{"formula": "orthorhombic Ag3SiTe4", "sg": "Pmn21, no. 31", "xc": "DFT-r2SCAN", "formation energy [eV per atom]": -0.09}